| Compound | Space group | Case | Functional | Result |
|---|---|---|---|---|
| ordered In2.5Al0.5As2N | Pmm2, No. 25 | - | SevenNet-l3i5 (machine-learned potential) | Debye temperature from elastic constants 227.1 K |
| ClPZr | P3m1, No. 156 | +2.4% (0001) biaxial strain, out-of-plane dimension fixed | r²SCAN+rVV10 | energy relative to the unstrained structure 10.34 meV atom⁻¹; avg. in-plane stress (+ = tension) 2.866 GPa |